First-principles data

detailed balance with unit sticking on optB88-vdW//rev-vdW-DF2 run on adsorbed CH3NCH2 on Si-terminated Mo3Si(110) (remark: the same calculation in rev-vdW-DF2 missed its lab check on binding energies) finished: desorption rate constant at 200 °C, log10(k/s⁻¹) = 1.2, desorption rate constant at 300 °C, log10(k/s⁻¹) = 4.2, desorption rate constant at 400 °C, log10(k/s⁻¹) = 6.2
rev-vdW-DF2 run on reaction Ru(PF3)4* → Ru(PF3)3* + PF3* on Ru/Si-terminated CsCl-type RuSi(110) (remark: this method missed its lab check; the saddle has no imaginary mode on a rigid slab) finished: energy barrier for the surface reaction from the adsorbed initial state = 0.01 eV
r²SCAN+rVV10 run on AlMe2(OiPr) adsorbed on amorphous Al2O3 with 7.2 OH per nm², molecularly adsorbed at 0.90 per nm² (remark: one small patch, and a learned potential made the glass; the surface is metastable, as it has a lower form; a bond of the surface opens) finished: distortion energy of the surface on adsorption = 1.63 eV, deformation energy of the adsorbate = 1.15 eV, interaction energy of adsorbate and substrate frozen in their adsorbed geometries = -5.35 eV, nonlocal correlation contribution to the adsorption energy (dispersion) = -0.54 eV
r²SCAN-D4//ωB97X-D3(BJ) run on gaseous ZrCl3(OtBu), name: (tert-butoxo)trichlorozirconium (remark: not checked against measurements) finished: IE_v = 10.09 eV, AIE = 9.59 eV, vertical electron affinity EA_v = 0.23 eV, adiabatic electron affinity (AEA) = 0.92 eV, anion vertical electron detachment energy (VEDE) = 1.77 eV
r²SCAN run on hexagonal La2O3 [P-3m1], F on O's site next to a vacancy of La, charge -2, on the O site with 4 La at 2.37 to 2.45 Å, atom: O with 3 La at 2.28 to 2.32 Å, 2.5 Å from the defect finished: QTAIM atomic charge of O in the ground state = -1.33 e, shift in the QTAIM atomic charge of O from its value in the defect-free crystal = 0.03 e
RPBE//rev-vdW-DF2 run on conversion of adsorbed Ti(NH)F4 and adsorbed hydrogen into adsorbed Ti(NH)F3 and adsorbed HF on N/Ti-terminated TiN(100) (remark: a reactant or product has no intact minimum) finished: activation energy Ea (reference: reactants adsorbed separately) = 1.21 eV
HSE06 ΔSCF on r²SCAN+rVV10 geometries run on amorphous SiO2 with 4.1 Si-CH3 per nm², surface O atom (bonded to 2 Si; 2.9 Å below the adsorbate-free surface's top heavy atom) beside reacted acetylacetone (enol) (turned into C6H11O2 (with CH3 from the slab, on Si)), coverage 0.69 per nm² (remark: its lab check passed, but had no case like this; one small patch, and a learned potential made the glass; other products may be lower) finished: O 1s BE (vs. E_vac of the adsorbate-free surface, one-point calibration to experiment) = 537.30 eV, O 1s CLS relative to the substrate component = 0.02 eV
r²SCAN run on β-Si3N4, substitutional As on the Si site, defect charge of -3 (remark: such values missed their lab check) finished: initial-state chemical shift of the nitrogen 1s binding energy for one atom 3.6 Å from the centre of the defect, referenced to the perfect lattice = -1.47 eV
PBE0-D3(BJ)/SMD//B3LYP-D4 run on aqueous acid attack by H3O⁺ on cluster-modeled Ta2O5 (TaO(OH)2-OTaO(OH)2) with hydrolytic Ta-O bond rupture, with 4 extra water molecules treated explicitly, 1 mol L⁻¹ etchant, via hydrolysis (remark: this method missed its lab check; includes the metal's uptake of water; the metal may hold too few waters; forms with a further bridge, which can be much lower, were left out) finished: ΔG of the reactant complex vs. separated reactants (25 °C) = -69.1 kJ/mol, free energy change from the separate reactants to the Ta-O bond-breaking transition state at 25 °C = -4.0 kJ/mol, Gibbs free energy of the product complex relative to the separated reactants at 25 °C = -25.6 kJ/mol
r²SCAN+rVV10 run on hydroxylated monoclinic HfO2(-111) surface (2.3 terminal OH/nm², 2.3 bridging OH/nm²), C atom (in C2F3O2; bonded to 2 O and C) of the adsorbed product of the step OH* + CF3COOH → O2CCF3* + H2O, adsorbed at an areal density of 0.76/nm² (remark: the product may have lower forms) finished: shortest C–O bond length = 1.24 angstrom, longest C–O bond length = 1.26 angstrom, C–C bond length = 1.55 angstrom, vertical position with respect to the top non-H surface atom prior to adsorption = 0.8 angstrom
r²SCAN+rVV10 run on clean W(110) surface, tricarbonyl(cycloheptatriene)molybdenum adsorbed, slab cell with a surface area of 1.13 nm² (remark: the adsorbed molecule has a nearly broken bond) finished: shift in the slab cell's dipole moment caused by adsorption (positive end towards vacuum counted as positive) = 0.55 e Å, work function change upon adsorption = -0.88 eV, zero-point energy (ZPE) contribution to the adsorption energy = -0.18 eV, entropy of adsorption in the harmonic approximation at 250 °C and 1 bar = -259 J/(mol K)
ωB97X-D3(BJ) run on gaseous AlCpH2⁺, doublet, cation of: (cyclopentadienyl)dihydridoaluminium finished: ZPVE = 2.614 eV
r²SCAN+rVV10 run on a free-standing (100) film of 8 cation layers cut from tetragonal (P42/nmc) ZrO2, indexed on a 3.6 × 3.6 × 5.2 Å cell, with 5 H2O taken up on each face per 37 Å² cell (remark: not checked against measurements) finished: effective coordination number in cation layer 1 from the surface, averaged over both faces = 6.2, effective coordination number in cation layer 2 from the surface, averaged over both faces = 6.9, effective coordination number in cation layer 3 from the surface, averaged over both faces = 6.7, effective coordination number in cation layer 4 from the surface, averaged over both faces = 6.7
PBEsol + Boltzmann transport with a constant mean free path run on SnAu2Y2 [P42/mnm], r2SCAN lattice parameters and atomic positions (remark: the same calculation in r2SCAN missed its lab check; so anisotropic that a polycrystal's value can lie far from the mean) finished: apparent charge-carrier density from the modulus of the mean Hall constant at 295 K = 3.60 ×10²² cm⁻³, ratio of Hall mobility to mean free path (in nm) at 295 K = 0.674 cm²/Vs
ωB97M-V without VV10//ωB97X-D3(BJ) run on gaseous BHBr2, name: dibromoborane (remark: not checked against measurements) finished: α_iso (static, electronic) = 8.59 Å³
B2GP-PLYP-D3(BJ)//ωB97X-D3(BJ) run on dissociative ionization of gas-phase C2H5F by electron impact to give C2H5⁺ + F + 2e⁻, parent molecule: fluoroethane (remark: this method's mean absolute error is over its lab check's limit) finished: thermodynamic threshold (T = 0 K) = 12.81 eV
ωB97M-V/SMD//B3LYP-D4 run on the third transition state in the aqueous cleavage of the Si-N bond of Si(NH2)2(OH)-NHSiH3 (a cluster model of silicon nitride) by F⁻ with NH4⁺, 3 further explicit waters, etchant at 1 mol/L, its parts already together, associative path; at this point: H transfer finished: Wiberg index of the scissile Si–N bond to the leaving group = 0.74, partial charge on the central Si from IAO population analysis = 1.78 e, q_IAO(leaving N) = -1.18 e
ωB97X-D3(BJ) run on gaseous Al(AsH3), name: (arsine)aluminium finished: net Hirshfeld charge on the Al atom = -0.10 e, Hirshfeld charge on the arsine ligand = 0.10 e, integrated spin density on the Al atom (Hirshfeld partitioning) = 0.80, Hirshfeld spin population on the arsine ligand = 0.20
r²SCAN with HSE06 band edges run on HfZrO4 [P21], Si on O's site, an ordered alloy, on the 2a site with 2 Zr + 1 Hf + 1 O neighbours at a mean 2.21 Å (remark: a charge may not be stable; the host's gap may be too narrow) finished: (+2/+1) CTL above the VBM = 3.81 eV, (+2/+1) CTL below the CBM = 1.89 eV, (+1/0) CTL above the VBM = 3.91 eV, (+1/0) CTL below the CBM = 1.79 eV
DFT-LDA run on a (110) superlattice of rutile TiO2 and ZrO2, 3 and 1 cation planes in turn, stress-free, space group P1, the ideal rutile cell's axes a ≤ b (remark: not checked against measurements; the rutile cell can't hold a distortion that may lower it; functionals give different space groups; the cell is polar, so this may be a frozen ferroelectric's response; undoped rutile TiO2 comes out much too soft) finished: ionic polarisation using formal charges = 5.8 μC/cm²
r²SCAN+rVV10 run on cerium-doped HfO2 in the polar Pca2_1 phase, Ce on 18.8% of cation sites, fully relaxed (zero stress), one Hf26Ce6O64 SQS realization, single ferroelectric domain, Voigt axes 1 ∥ long lattice vector and 3 ∥ P counted from fluorite finished: clamped-ion e33 = 0.60 C/m2, e33^int = -2.14 C/m2, C33 (clamped-ion) = 428 GPa
r²SCAN + Boltzmann transport with a constant relaxation time run on Pb2BiAuTe2S3 [Pmmn], r2SCAN structure, axes a < c < b (remark: this method missed its lab check on Hall coefficients for a constant mean free path; without dispersion, so weakly bound layers or chains may lie too far apart; so anisotropic that a polycrystal's value can lie far from the mean; numerically unsure, as it hardly conducts in one direction) finished: ordinary RH at 295 K (H ∥ a, low-field limit, negative if electron-like) = 1.75 ×10⁻¹⁰ m³/C, 295 K ordinary Hall coeff. (low field, B along b, − for electrons, + for holes) = 3.73 ×10⁻¹⁰ m³/C, low-field ordinary RH (295 K, H ∥ c) = -34.7 ×10⁻¹⁰ m³/C, ordinary Hall coefficient R0 in the weak-field limit at 295 K, averaged over directions (negative for electron-like carriers) = -9.72 ×10⁻¹⁰ m³/C
scalar-relativistic Hartree-Fock run on isolated neutral Na–Si diatomic system, lowest electronic state found, classical scattering, repulsive part of the potential, vs. center-of-mass energy (remark: not checked against measurements) finished: momentum-transfer cross section at 100 eV = 2.37 Å², momentum-transfer cross section at 300 eV = 1.34 Å², momentum-transfer cross section at 1000 eV = 0.563 Å², momentum-transfer cross section at 3000 eV = 0.223 Å²
transition-state theory with Eckart tunneling on PW6B95-D3(BJ)//ωB97X-D3(BJ) run on gas-phase ligand exchange Ti(N(CH3)2)3Cp + BH3 → TiH(N(CH3)2)2Cp + BH2N(CH3)2 (remark: not checked against measurements; in ωB97M-V at 300 °C it's limited by collisions, so only an upper bound; overstated, as the saddle lies below the reactants) finished: log10 of the bimolecular rate constant in cm³/(molecule·s) at 100 °C (high-pressure limit) = -9.2, log10 of the bimolecular rate constant in cm³/(molecule·s) at 200 °C (high-pressure limit) = -9.2, log10 of the bimolecular rate constant in cm³/(molecule·s) at 300 °C (high-pressure limit) = -9.1, log10 of the bimolecular rate constant in cm³/(molecule·s) at 400 °C (high-pressure limit) = -9.1
ωB97M-V//ωB97X-D3(BJ) run on gas-phase dissociation SiH3(iBu)⁺ → SiH2(iBu) + H⁺ (remark: not checked against measurements) finished: fragmentation energy at 0 K = 7.89 eV
r²SCAN run on amorphous InZnO_x (In/Zn = 1/1), O atom (bonded to 2 In and 2 Zn; 3.08 Å from the defect) at interstitial H (charge +1; as a hydroxyl; nearest metals Zn at 2.4 Å, Zn at 2.6 Å, In at 2.6 Å, In at 2.8 Å and In at 3.0 Å) (remark: such values missed their lab check; a learned potential made the glass) finished: ¹⁷O C_Q = -2.07 MHz, quadrupole asymmetry parameter η = 0.78
ωB97M-V/SMD//B3LYP-D4 run on aqueous cleavage of the Si-Si bond of SiH2(OH)-SiH2PH2 (a cluster model of phosphorus-doped silicon) by HF2⁻, associative pathway, 3 additional explicit waters, etchant concentration 1 mol/L (remark: this method missed its lab check; in ωB97M-V/SMD it lies below a neighboring minimum, so is no barrier from that side) finished: free energy at 25 °C of the third activated complex (3 hydrogen transfers) with the separated reactants taken as zero = 48.5 kJ/mol
ωB97M-V/C-PCM//B3LYP-D4 run on the aqueous cleavage of the Si-N bond of Si(NH2)3-NHCH3 (a cluster model of SiCN) by H3PO4, 3 further explicit waters, etchant at 1 mol/L, an alternative to the lowest path found, associative path (remark: this method missed its lab check; ωB97M-V's Si-N barriers are far below those from measured etch rates) finished: activation free energy at 25 °C (largest rise from the reactants or any earlier minimum) = 60.0 kJ/mol
r²SCAN on r²SCAN+rVV10 geometries run on a-Si4O5N2, one triplet O2 molecule, guest in the most stable position of one cell, its centre 2.77 Å from the nearest atom of the empty glass, nearest guest–host pair O–O at 2.81 Å (remark: not checked against measurements; a learned potential made the glass; the search can miss sites where the gas takes an electron or reacts) finished: insertion energy (from the gas phase, negative when bound) = 0.04 eV
HISS run on nitrogen substituting for oxygen in amorphous indium gallium oxide with In:Ga = 3:1, at the oxygen site with four indium nearest neighbours at 2.15, 2.16, 2.17 and 2.21 Å prior to defect formation (remark: a learned potential made the glass; not checked against measurements, and a related check on crystals missed; one site in one model; includes a lasting rearrangement of the glass) finished: (+1/-1) CTL below the CBM = 1.62 eV, (+1/-1) CTL above the VBM = 1.52 eV
r²SCAN+rVV10 run on a-SiCN:H with 39 at.% H (modeled as Si36N22C28H54), one NH3 molecule, static geometry at the minimum-energy site of one simulation cell, centre 2.35 Å from the closest atom of the guest-free glass, closest contact N···H = 2.24 Å (remark: the glass is a bond-switching model) finished: Bader charge q_mol of the molecule = 0.01 e, r_max (longest bond in the molecule) = 1.021 angstrom, largest atomic displacement u_max (glass atoms only) = 0.11 angstrom, glass strain energy = 0.02 eV
HISS run on N3≡Ga• dangling bond near the SiO2/GaN polar-face interfaces, 0.7 Å into the GaN from interface 1, the Ga face, (0001), of GaN against SiO2, total charge 0, reaction: Ga-H + HF → Ga-F + H2 (remark: one path at one site in one model; the H2 is bound to the site; an end point may not be fully relaxed; more than one step, with one saddle converged; not checked against measurements) finished: forward reaction barrier = 0.30 eV